Computed values

UAl4 [Imma], (100) surface, 6.5 Å film
functional: PBEsol
remark: not the ground state
density of states within about 0.2 eV of the Fermi level: 1.789 states/eV per atom
spin polarisation near the Fermi level: 55.79 %
largest spin moment on one atom: 2.185 μB

SnCdPbS₃ [P3m1]
functional: HSE06
calculated band gap: 0.93 eV

orthorhombic magnesium silicon nitride [Pna2₁], substitutional Au impurity at the Si site (Au_Si), doped with 25% gold
functional: r²SCAN
lattice constant a: 5.589 Å
lattice constant b: 6.471 Å
lattice constant c: 5.009 Å
change in volume per atom: 6.609 %

AlZnNO [Pca2₁]
functional: LDA
calculated widest gap near the Fermi level: 2.229 eV
calculated gap between filled and empty levels: 2.229 eV